First-principles data

Formula; System; Method; Remark; E_seg vs. substitutional solute in bulk Ru (E_seg < 0: segregation favored) [eV]
W-doped (11-22)[1-100] symmetric tilt GB in hcp Ru; most open Ru substitutional site, solute coverage 1/0.95 nm⁻²; r²SCAN; this method missed its lab check; -0.16